Computed values

rhombohedral Ba4 Ca1 Te5 (space group R-3m) was studied in r2SCANh, where its theoretical minimum direct band gap equals 2.904 eV.
Within PBEsol, orthorhombic O2 Se1 (space group Fdd2) is found to have a theoretical minimum direct band gap of 3.181 eV.
Within r²SCAN, monoclinic Al1 Ir1 Li2 O4 (space group P2/m) is found to have a theoretical minimum direct band gap of 2.287 eV.
Within PBEsol, Sr2HfPtO6 (space group C2/m) (-1.5% biaxial strain in the (001) plane) is found to have a theoretical minimum direct band gap of 1.867 eV.
orthorhombic Mg2 O4 Sn1 (space group Pbam) (on the lattice of Cd2SnO4) was studied in HSE06, where its theoretical minimum direct band gap equals 3.702 eV.
LuBrI2 (space group P21/m) (-1.5% biaxial strain in the (010) plane) was studied in PBEsol+D3, where its theoretical minimum direct band gap equals 2.448 eV.
Within B3PW91, rhombohedral Ba4 Sr1 Te5 (space group R-3m) is found to have a theoretical minimum direct band gap of 3.246 eV.
Within PBEsol, monoclinic N3 W1 Y1 (space group Pm) (+1.2% biaxial strain in the (001) plane) is found to have a theoretical minimum direct band gap of 0.813 eV.
Within rev-vdW-DF2, tetragonal Hf1 O4 Ti1 (space group I41md) (+3.6% uniaxial strain along [001], other dimensions held) is found to have a theoretical minimum direct band gap of 2.266 eV.
Within HSE06, GeBr2 (space group P212121) is found to have a theoretical minimum direct band gap of 2.506 eV.
Within HSE12, YAgSe2 (space group C2/m) is found to have a theoretical minimum direct band gap of 2.963 eV.
beta-Ag2CdI4 (space group I-42m) was studied in B3LYP+SOC, where its theoretical minimum direct band gap equals 2.865 eV.